{"compound": "ordered Mg₀.₅Zn₀.₅Rh₂Ga", "space_group": "I4̄m2, #119", "method": "DFT-r2SCAN", "formation energy [eV per atom]": -0.7}
{"compound": "Sr₂SnBr₈ (strontium tin bromide)", "space_group": "C2/m, #12", "method": "DFT (LDA)", "remark": "doubtful: it includes the strain energy of another functional's geometry", "formation energy [eV per atom]": -1.7}
{"compound": "ordered Cu₂HgSi₀.₅Ge₀.₅S₄", "space_group": "Amm2, #38", "method": "DFT-r2SCAN", "formation energy [eV per atom]": -0.4}
{"compound": "MoZrSi₂C₄", "space_group": "P3m1, #156", "method": "DFT (LDA)", "remark": "doubtful: it includes the strain energy of another functional's geometry", "formation energy [eV per atom]": 0.2}
{"compound": "Co₂WSi₃ (cobalt tungsten silicide)", "space_group": "P4̄m2, #115", "method": "PET-OMat-S (machine-learned potential)", "formation energy [eV per atom]": -0.3}
{"compound": "La2CI2", "space_group": "P-3m1", "method": "rev-vdW-DF2", "formation energy [eV per atom]": -1.1}
{"compound": "Zr₃PdSi₃ (zirconium palladium silicide)", "space_group": "C2/m, #12", "method": "DFT-PBEsol", "formation energy [eV per atom]": -1.0}
{"compound": "Hg6S5Te", "space_group": "C2", "method": "PET-OMat-S+D3(BJ) (machine-learned potential)", "formation energy [eV per atom]": -0.2}
{"compound": "BaGaCuS₃ (barium gallium copper sulfide)", "space_group": "Cmcm, #63", "method": "BLYP", "remark": "doubtful: it includes the strain energy of another functional's geometry", "formation energy [eV per atom]": -1.0}
{"compound": "Ti-Co-Cu compound TiCoCu", "space_group": "I4mm, #107", "method": "mBEEF", "remark": "doubtful: it includes the strain energy of another functional's geometry", "formation energy [eV per atom]": -0.3}
{"compound": "H₄SnNCl₃", "space_group": "R3, #146", "method": "DFT (LDA)", "remark": "doubtful: it includes the strain energy of another functional's geometry", "formation energy [eV per atom]": -0.9}
{"compound": "Y-Pt-Pb-Ga compound Y₂Pt₄PbGa", "space_group": "P3̄m1, #164", "method": "PET-OMat-S (machine-learned potential)", "formation energy [eV per atom]": -0.9}
{"compound": "Ti-Co-Al compound Ti₃Co₅Al₂", "space_group": "P4/mmm, #123", "method": "DFT-r2SCAN", "formation energy [eV per atom]": -0.5}
{"compound": "Ca₂TaN₃ (calcium tantalum nitride)", "space_group": "C2/m, #12", "method": "SevenNet-0 (machine-learned potential)", "formation energy [eV per atom]": -1.3}
{"compound": "Hg2SiTe4", "space_group": "P1", "method": "TM", "remark": "doubtful: it includes the strain energy of another functional's geometry", "formation energy [eV per atom]": 0.0}
{"compound": "BiBa₂Sb₃O₈", "space_group": "Cm, #8", "method": "MACE-MPA-0+D3(BJ) (machine-learned potential)", "formation energy [eV per atom]": -2.0}
{"compound": "Sr2AgAuO4", "space_group": "C2/m", "method": "DFT-r2SCAN", "formation energy [eV per atom]": -1.7}
{"compound": "BaCaP (barium calcium phosphide)", "space_group": "P4/nmm, #129", "method": "DFT-HSE06", "formation energy [eV per atom]": -0.8}
{"compound": "PbZnTe2", "space_group": "P4/mmm", "method": "DFT (LDA)", "remark": "doubtful: it includes the strain energy of another functional's geometry", "formation energy [eV per atom]": 0.1}
{"compound": "CuSnS₃ (copper tin sulfide)", "space_group": "R3̄, #148", "method": "rev-vdW-DF2", "formation energy [eV per atom]": -0.3}
{"compound": "Ti-In compound Ti₅In₁₁", "space_group": "P4mm, #99", "method": "DFT-PBEsol", "formation energy [eV per atom]": -0.1}
{"compound": "FeCoPI", "space_group": "Pmm2", "method": "rev-vdW-DF2", "formation energy [eV per atom]": -0.1}
{"compound": "Pb₃CdS₃Se", "space_group": "Pmmm, #47", "method": "DFT-HSE06", "remark": "doubtful: it includes the strain energy of another functional's geometry", "formation energy [eV per atom]": -0.5}
{"compound": "Ca2Ag5Al2", "space_group": "P4/mmm", "method": "PET-OMAD-S (machine-learned potential)", "formation energy [eV per atom]": -0.2}
{"compound": "La-Hf-Sc compound La₆HfSc₂", "space_group": "C2/m, #12", "system": "ordered, space group C2/m, 67% unlike pairs", "method": "DFT-HSE06", "remark": "doubtful: it includes the strain energy of another functional's geometry", "formation energy [eV per atom]": 0.2}
{"compound": "FeNiPt6", "space_group": "I4/mmm", "method": "rMS-RPBEl", "remark": "doubtful: it includes the strain energy of another functional's geometry", "formation energy [eV per atom]": -0.2}
{"compound": "Cu₅AgP (copper silver phosphide)", "space_group": "P4/mmm, #123", "method": "DFT-PBEsol", "formation energy [eV per atom]": 0.0}
{"compound": "Ni-Cu-Pb compound Ni₂CuPb", "space_group": "Fm3̄m, #225", "method": "PET-OMat-S (machine-learned potential)", "formation energy [eV per atom]": 0.2}
{"compound": "Rh-Ni-Cu-Al compound Rh₃Ni₃Cu₂Al₈", "space_group": "P4/mmm, #123", "method": "DFT-PBEsol", "formation energy [eV per atom]": -0.7}
{"compound": "Lu₆TeO₁₂", "space_group": "R3̄, #148", "method": "DFT-PBEsol", "formation energy [eV per atom]": -3.2}
{"compound": "Pb3Cd2S5", "space_group": "I4/mmm", "method": "PBEsol+SOC", "remark": "doubtful: it includes the strain energy of another functional's geometry", "formation energy [eV per atom]": -0.5}
{"compound": "Zr2S3Se", "space_group": "Pm", "method": "HSE06+D3(BJ)", "remark": "doubtful: it includes the strain energy of another functional's geometry", "formation energy [eV per atom]": -1.8}